Computed values

Q: What does r2SCAN+rVV10//rev-vdW-DF2 give for Ta(CO)₄ adsorbed on the (110) facet of Al₃Ta with Al as the terminating layer (remark: the same calculation in rev-vdW-DF2 missed its lab check)?
A: The E_f (vs. Ta(s), CH₄(g), H₂O(g), H₂(g)) is 7.15 eV.

Q: What does RPBE ΔSCF on r2SCAN+rVV10 geometries give for a Cl atom (in ClMoO2; bonded to Mo) of the adsorbed product of the step MoO2Cl2 → MoO2Cl* + Cl* on bare Ir(111) surface (0.98 nm⁻² coverage) (remark: not checked against measurements; the product may have lower forms)?
A: The Cl 2p3/2 core-level shift (CLS) from Cl bound to Mo in gas-phase MoO₂Cl₂ after conversion to the vacuum scale by adding the adsorbate-free surface's work function is -2.58 eV.

Task: estimate the DFT-r2SCAN result for an O atom (bonded to 4 In; 3.78 Å from the defect) at interstitial H (charge +1; as a hydroxyl; nearest metals In at 2.6 Å, In at 2.6 Å, In at 2.6 Å, In at 3.1 Å and In at 3.5 Å) in a-In₂O₃ (remark: such values missed their lab check; a learned potential made the glass; the sign means little, as η is near 1).
Answer: ¹⁷O quadrupole coupling constant (C_Q) 2.34 MHz and η (EFG) 0.95

Task: estimate the r2SCAN+rVV10 with HSE06 band edges result for a Ta interstitial defect in rhombohedral MoS₂ (remark: a lower state may be missing; a further charge may be stable).
Answer: highest stable defect charge state 3 e and lower limit of the stable charge states 0.00 e

Task: estimate the r2SCAN+rVV10 result for the band of the Si-H stretch of SiH2 bonded to I and O (2 modes per cell) at the reacting site after the step O-H* + SiH2I2 → O-SiH2I* + HI on amorphous SiO₂ with 4.1 OH/nm² (supercell cross-section 1.5 nm²) (remark: such values missed their lab check in r2SCAN+rVV10; one small patch, and a learned potential made the glass; the product may have lower forms).
Answer: intensity-weighted centroid of the harmonic frequencies 2265 cm-1, Morse-corrected vibrational frequency 2189 cm-1 and vibrational wavenumber in the harmonic approximation with hydrogen exchanged for deuterium 1629 cm-1

Task: estimate the optB88-vdW//rev-vdW-DF2 result for *CHCOH → *CCOH + *H over Rh(211) (remark: the same calculation in rev-vdW-DF2 missed its lab check).
Answer: intrinsic activation energy of the surface step, from the adsorbed reactant 0.43 eV and apparent activation barrier, referenced to the gas-phase reactant -3.23 eV

Q: What does PBEsol ΔSCF on r2SCAN+rVV10 geometries give for a Zr atom (in C4H13N2OZr; bonded to 2 N and O, and to 2 O of the surface) of the adsorbed product of the step O-Zr(NMe2)3* + H2O → O-Zr(NMe2)2(OH)* + HNMe2 (earlier: Zr(NMe2)4 binds at O-H and loses NMe2 as HNMe2) on hydroxylated monoclinic ZrO₂ (-111) facet with 4.5 μ-OH groups per nm² (0.75 nm⁻² coverage) (remark: its lab check passed, but had no case like this; its calibration, in a metal, may not carry over; the product may have lower forms; less sure for a transition metal in a compound)?
A: The Zr 3d5/2 core-electron binding energy (CEBE) from the adsorbate-free substrate's vacuum level on a scale anchored to one measured line is 185.29 eV.

Task: estimate the r2SCAN ΔSCF on r2SCAN+rVV10 geometries result for an N atom (bonded to H and 2 C) of intact adsorbed imidazole on Si(100)-(2×1) with the dangling bond of every dimer atom saturated by one Cl (0.85 nm⁻² coverage) (remark: a bond of the surface opens; less sure, as electrons probably drifted into a level that the hole pulls down).
Answer: N 1s core-electron binding energy (CEBE) from the adsorbate-free substrate's vacuum level on a scale anchored to one measured line 407.45 eV

Task: estimate the rev-vdW-DF2 on r2SCAN+rVV10 geometries result for one Zr atom on free-standing monolayer 1H-MoS2 with three empty S columns about one ring (remark: the same calculation in r2SCAN+rVV10 missed its lab check).
Answer: maximum binding energy over all sites, relative to the free atom (positive = bound) 7.83 eV, E_TS (through-sheet penetration, free atom = 0) -5.35 eV, energy at the most stable site relative to an adatom on the pristine sheet -4.42 eV and energy of the penetration transition state referenced to the adatom on the pristine sheet -1.94 eV

Task: estimate the HISS result for an extra hydrogen atom in an interstitial position near the SiO₂/SiC(1-100) boundary (4H polytype) (0.9 Å into the amorphous SiO2 from interface 1, bonded to 1 O at charge +1, bonded to 1 O at charge -1, Fermi level at the VBM of 4H-SiC, against H2 molecules) (remark: one site in one model; the H stays a proton, with its electrons on the stack's own atoms; not checked against measurements).
Answer: ΔE_f, charge state 0 0.34 eV and ΔE_f, charge state -1 2.43 eV

Task: estimate the LAK on r2SCAN geometries result for crystalline Si₃Ge (P-4m2) with 7.5×10²⁰ cm⁻³ of In impurities at 2.08% Si-site occupancy (ordered alloy, periodic array of neutral dopants, site beside 2 Si and 2 Ge, at the undoped r2SCAN lattice, site symmetry mm2, no spin-orbit coupling) (remark: not checked against measurements; another form is close in energy, and other methods may prefer it).
Answer: Fermi level depth below the valence band maximum (undoped host, rigid-band approximation, same hole concentration) 0.279 eV and rigid-band DOS at E_F of the host at the same p-type carrier concentration 4.5e+21 per eV per cm³

Task: estimate the DFT-r2SCAN result for Si3N4 in P63/m (β-Si3N4-type structure, in tension along [10-10], other stresses relaxed).
Answer: volumetric strain at a tensile strain of 15% 7.9 %, volumetric strain at a tensile strain of 17.5% 9.4 %, volumetric strain at a tensile strain of 20% 11.1 %, volumetric strain at a tensile strain of 21.2% 12.1 %, volumetric strain at a tensile strain of 21.6% 12.4 % and volumetric strain at a tensile strain of 21.9% 12.7 %

Q: What does DFT-r2SCAN give for an O atom (bonded to 1 In and 2 Zn; 2.64 Å from the defect) at interstitial H (charge +1; as a hydroxyl; nearest metals Zn at 2.4 Å, Zn at 2.5 Å, In at 2.7 Å, Ga at 3.5 Å and In at 3.6 Å) in low-density a-InGaZnO₄ (ρ = 5.24 g/cm³) (remark: not checked against measurements; a learned potential made the glass; without the cell's charged background, about 0.2 eV higher per unit of positive charge; with the core hole its sign may differ)?
A: The initial-state O 1s core-level binding energy shift relative to the O average in the defect-free film is -0.69 eV and the initial-state chemical shift of the O 1s XPS binding energy from the same atom's defect-free value is 0.25 eV.

Task: estimate the r2SCAN+rVV10//rev-vdW-DF2 result for HBr* → Br* + H* on W(110) (remark: the same calculation in rev-vdW-DF2 missed its lab check; the saddle is mainly another motion than the bond's breaking).
Answer: intrinsic activation energy of the surface step, from the adsorbed reactant 0.01 eV and apparent activation barrier, referenced to the gas-phase reactant -0.52 eV

Task: estimate the ωB97M-V//ωB97X-D3(BJ) result for gaseous CoO (name: cobalt monoxide).
Answer: Co 4s character of the orbital vacated on vertical ionization 46 %, Co 3d character of the orbital vacated on vertical ionization 45 %, O 2p character of the orbital vacated on vertical ionization 8 % and r_rms of the orbital vacated on vertical ionisation 1.3 Å

Q: What does DFT (LDA) give for wurtzite GaN with Mg on 4.17% of the cation sites and Ti on 4.17% of the cation sites (stress-free, one quasi-random Ga44Mg2Ti2N48 cell) (remark: not checked against measurements)?
A: The longitudinal wave velocity along the c axis at constant electric displacement is 8.01 km s⁻¹.

Q: What does B2GP-PLYP-D3(BJ)//ωB97X-D3(BJ) give for the gas-phase electron-impact dissociative ionization IrOBr + e⁻ → O⁺ + IrBr + 2e⁻ (remark: not checked against measurements)?
A: The 0 K thermochemical limit for the reaction is 19.12 eV.

Task: estimate the r2SCAN+rVV10 result for a free-standing (0001) film of 4 cation layers cut from wurtzite (P63mc) ZnO (2×2 cell, with 1 × (O²⁻ added on the positive face and O²⁻ taken off on the negative face) per 36 Å² cell) (remark: not checked against measurements).
Answer: mean nearest-neighbor cation–anion distance in cation layer 1 from the polarization's positive face 1.988 Å, mean nearest-neighbor cation–anion distance in cation layer 2 from the polarization's positive face 1.978 Å, mean nearest-neighbor cation–anion distance in cation layer 3 from the polarization's positive face 1.971 Å and mean nearest-neighbor cation–anion distance in cation layer 4 from the polarization's positive face 1.899 Å

Q: What does PBEsol with a finer k-mesh on r2SCAN+rVV10 geometries give for a wurtzite-type AlN(0001) layer contacted on both sides by grounded TiN(110) electrodes (8 cation layers thick, rock-salt TiN strained to match the film, abrupt interfaces, single domain) (remark: the same calculation in HSE06 missed its lab check; the electrode is strained by up to 6.0%)?
A: The n-type Schottky barrier with polarisation pointing away from the interface is 3.07 eV, the Schottky barrier for electrons Φ_Bn (P toward the contact) is 1.68 eV, the hole Schottky barrier height with polarization pointing away from the interface is 1.11 eV and the hole SBH at the interface on the head side of the polarization vector is 2.50 eV.

Task: estimate the HISS result for the complex formed by a P dopant on a Si site and a H interstitial defect in 4H-SiC (cubic-like Si lattice site (k), N↑ − N↓ = 0 at charge +2 and 1 at charge +1 (moments in μB), local-minimum but not lowest-energy structure at charge +1) (remark: one charge is never the lowest (negative U); it has rearranged away from the named sites; the pair isn't bound at some charges; one vibration describes it poorly; from an extrapolated curve; such values missed their lab check).
Answer: Huang–Rhys factor on the q = +1 potential energy surface, starting from the q = +2 structure 18

Q: What does scalar-relativistic LDA give for an isolated neutral Ca–Pb atom pair (collision: head-on, energy: CM frame, electronic state: lowest found) (remark: not checked against measurements)?
A: The r_min(E = 300 eV) is 0.891 Å, the r_min(E = 1000 eV) is 0.644 Å and the r_min(E = 3000 eV) is 0.4534 Å.

Task: estimate the LC-ωPBE-D3(BJ)/SMD//B3LYP-D4 result for the aqueous cleavage of the Ge-Si bond of Ge(SiH3)(OH)2-SiH3 (a cluster model of SiGe) by NH2O⁻ (3 further explicit waters, etchant at 1 mol/L, associative path) (remark: this method missed its lab check).
Answer: ΔG(separated reactants → reactant complex) at 25 °C -3.3 kJ mol⁻¹, free energy of TS1 (Ge–O formation with H transfer) relative to the isolated reactants at 25 °C 14.4 kJ mol⁻¹, G_rel of the 1st intermediate (adduct, T = 25 °C, referenced to separated reactants) 8.6 kJ mol⁻¹, Gibbs energy of the Ge–Si cleavage transition state (TS2) at 25 °C measured from the reactants at infinite separation 89.8 kJ mol⁻¹, relative free energy of the bond-cleaved second intermediate bearing a new group on its center (25 °C, sum of isolated reactants set to zero) 80.2 kJ mol⁻¹ and free energy of the H-transfer transition state TS3 relative to the isolated reactants at 25 °C 82.2 kJ mol⁻¹

Q: What does RPBE//r2SCAN+rVV10 give for the reaction CH3* + H* → CH4(g) (recombinative desorption) at the two atoms of one dimer (Si-CH3 and Ge-H) on otherwise Cl-passivated Si(001)-(2 × 1) surface (slab area 2.36 nm² per cell) (remark: not checked against measurements; other bonds change too; the surface rearranged as it relaxed)?
A: The reaction energy to the separated products is 0.97 eV, the reaction energy (to the adsorbed products, before desorption) is 1.11 eV and the energy cost of releasing the product molecule from the surface into the gas phase is -0.15 eV.

Task: estimate the r2SCAN+rVV10//rev-vdW-DF2 result for the reaction Ni(tmeda)(CH3)Cl* → Ni(tmeda)Cl* + CH3* on Al/Ni-terminated NiAl(110) (tmeda: tetramethylethylenediamine) (remark: the same calculation in rev-vdW-DF2 missed its lab check; a bond is so stretched that an adsorbate may be little more than its pieces; the saddle has no imaginary mode on a rigid slab).
Answer: intrinsic activation energy of the surface step, from the adsorbed reactant 0.17 eV

Q: What does ωB97M-V//ωB97X-D3(BJ) give for the gas-phase dissociation AlH3(SMe2)⁻ (in loosely held pieces) → AlH2(SMe2) + H⁻ (remark: not checked against measurements)?
A: The 0 K dissociation energy is 3.37 eV.

Task: estimate the DFT-r2SCAN result for a Zn atom (bonded to 4 O; 2.53 Å from the defect) at interstitial H (charge +1; as a hydroxyl; nearest metals Zn at 2.4 Å, Zn at 2.5 Å, Zn at 2.5 Å, Zn at 2.6 Å and Zn at 2.7 Å) in indium zinc oxide (amorphous, 1 In per 5 Zn) (remark: not checked against measurements; a learned potential made the glass; includes a lasting rearrangement of the glass; without the cell's charged background, about 0.2 eV higher per unit of positive charge; with the core hole its sign may differ).
Answer: initial-state Zn 1s core-level binding energy shift relative to the Zn average in the defect-free film 0.11 eV and initial-state chemical shift of the Zn 1s XPS binding energy from the same atom's defect-free value 0.19 eV

Task: estimate the HISS result for an As dangling bond (backed by one Al, one Ga and one In) near the interface of Al2O3 on As-terminated In0.5Ga0.5As(001) (1.1 Å into the In0.5Ga0.5As from interface 1, the upper As-terminated (001) face of In0.5Ga0.5As against Al2O3, total charge -1, reaction: As-H + H in a bond of the channel → bare As + H2) (remark: one path at one site in one model; the bonds that change differ from those named; the H2 is bound to the site; not checked against measurements).
Answer: activation energy of the forward reaction 1.20 eV

Q: What does DFT-PBEsol give for randomly distributed Co_Al substitutional defects in CoAl in No. 221 (starting from ferromagnetic order, with defects on 24% of aluminum positions, or 11.8 out of 100 sites in the crystal)?
A: The typical nearest-neighbor distance d(Al–Al) is 2.80 Å, the typical separation of Al from its nearest Co neighbour is 2.41 Å and the typical nearest-neighbor distance d(Co–Co) is 2.41 Å.

Task: estimate the transition-state theory on optB88-vdW//r2SCAN+rVV10 result for the reaction HfCpCl3 → Hf(C5H5)Cl2* + Cl* (HfCpCl3 = trichloro(cyclopentadienyl)hafnium) at a full inhibitor layer of butanethiol (bound by BuSH → C4H9S* + ½ H2; 6.1 per nm²) on pristine Cu(111) (surface cell area 1.48 nm², p = 10 Pa) (remark: not checked against measurements; a surface atom is drawn up, over an unknown barrier; from a constrained structure, not a true saddle; its electronic state is in doubt; the final products' energy is unknown; with estimated vibrations).
Answer: log10 of the net rate per site in s⁻¹ at 150 °C, for this reaction in the absence of competing ones -37.5, log10 of the net rate per site in s⁻¹ at 250 °C, for this reaction in the absence of competing ones -30.6 and log10 of the net rate per site in s⁻¹ at 350 °C, for this reaction in the absence of competing ones -25.8

Q: What does transition-state theory on optB88-vdW//r2SCAN+rVV10 (no better than guessing on published processes) give for the initial uptake of TaCl5 after the inhibitor aniline (100 Pa; a full layer wherever it stays) on pristine W(110) compared with an amorphous Si₃N₄ surface carrying 4.3 NH₂ and 4.3 NH groups per nm² (precursor partial pressure 10 Pa) (remark: r2SCAN+rVV10 missed its lab check on sticking probabilities; first steps on ideal surfaces, not a film's selectivity; one patch of a glass that a learned potential made; the slab has a lower form; this approach missed its lab check on selectivity; uptake on W(110) may be too high)?
A: The log10 of the relative uptake rate on W(110) versus Si₃N₄ at 250 °C is 0.0, the log10 of the relative uptake rate on W(110) versus Si₃N₄ at 400 °C is 0.0 and the log10 of the relative uptake rate on W(110) versus Si₃N₄ at 550 °C is 0.1.

Task: estimate the PBE0-D3(BJ)//ωB97X-D3(BJ) result for dissociative electron attachment to gas-phase TeF₂ yielding TeF⁻ + F (remark: not checked against measurements).
Answer: 0 K thermochemical limit for the reaction 1.45 eV

Q: What does r2SCAN+rVV10//rev-vdW-DF2 give for the reaction Al(CH3)3* → Al(CH3)2* + CH3* on Al-terminated θ-CuAl2(001) precovered with 1.6 hfac per nm² (1.83 nm² cell, hfac: hexafluoroacetylacetonate) (remark: the same calculation in rev-vdW-DF2 missed its lab check on clean surfaces' barriers; the surface itself rearranges; the barrier may be far too high, as the path may not begin at the reactant's lowest pose; the layer rearranges into a higher form than its reference, and a lower one may exist)?
A: The intrinsic activation energy of the surface step, from the adsorbed reactant is 0.20 eV.